First-principles data

Compound & Space group & System & measured & Theory & Remark & Result \\
\hline
RbIn4I5 & I4/m & - & - & PBE0+SOC & - & lowest optical phonon at the zone centre (negative if imaginary) 16.87 cm⁻¹ \\
ZrCdGa2 & P4/mmm & - & - & r²SCAN & - & density of states within about 0.2 eV of the Fermi level 0.280 states/eV per atom; mean Fermi velocity 8.062 10⁵ m/s \\
Mg2CdZn2S5 & I-4m2 & - & - & r²SCAN & - & hole mass (harmonic mean over directions) 0.590 m_e \\
SnMoS3Te & P3m1 & - & - & rVV10 & - & lowest optical phonon at the zone centre (negative if imaginary) 19.53 cm⁻¹ \\
AgBC4N4 & P-43m & -2% uniaxial strain parallel to [001] & - & HISS & - & theoretical band gap 6.66 eV \\
Sr2ZnO3 & Pnma & - & - & r2SCAN50 & - & theoretical smallest direct gap 7.564 eV \\
VNbRh6 & P4/mmm & - & - & r2SCAN+SOC & - & formation energy -0.48 eV per atom \\
Ta2Si & I4/mcm & (110) biaxial strain, ε = +1.2% & unstrained Ta2Si (CuAl2 type, I4/mcm): a = 6.157, c = 5.04 Å; unstrained Ta2Si (I4/mcm): density = 13.54 g/cm³ (X-ray) & r²SCAN & - & lattice constant a 6.183 Å; lattice constant c 5.104 Å; density 13.28 g/cm³; mean distance to the nearest neighbour 2.612 Å; shortest distance from Ta to its first shell of neighbours 2.627 Å; longest distance from Ta to its first shell of neighbours 3.302 Å \\
KScS2 & P-3m1 & - & - & PBEsol & - & elastic constant C13 23.72 GPa; elastic constant C33 110.1 GPa; elastic constant C44 25.56 GPa; Poisson's ratio (Hill average) 0.253; longitudinal speed of sound in a polycrystal 5.852 km/s; transverse speed of sound in a polycrystal 3.366 km/s \\
Ga3AlSb3As & Pm & - & - & r²SCAN & without LO-TO splitting & highest zone-center phonon frequency 334 cm⁻¹ \\
In5GaAs3PSb2 & P1 & - & - & HISS & - & volume 28.4 Å³ per atom \\
CuF3 & P6_322 & (10-10) biaxial strain, ε = -2% & - & BLYP+D3(BJ) & without LO-TO splitting & highest zone-center phonon frequency 495 cm⁻¹ \\